DFT results

transition-state theory on r2SCAN+rVV10 predicts that the reaction [C4H9S]* + MoCl5 → Cl* + [C4H9S]MoCl4 at a full inhibitor layer of butanethiol (bound by BuSH + F* → C4H9S* + HF; 4.2 per nm²), less one molecule per cell, on amorphous HfO2 surface with 6.7 F atoms per nm² (1.19 nm² supercell, gas pressure 10 Pa) (remark: not checked against measurements; from a constrained structure, not a true saddle; one patch of a glass that a learned potential made; the slab has a lower form; the top may be a constrained point on the way into the layer; with estimated vibrations) has a log10 of the net rate per site in s⁻¹ at 250 °C, ignoring competing reactions of 2.0, a log10 of the net rate per site in s⁻¹ at 400 °C, ignoring competing reactions of 1.2 and a log10 of the net rate per site in s⁻¹ at 550 °C, ignoring competing reactions of 0.7.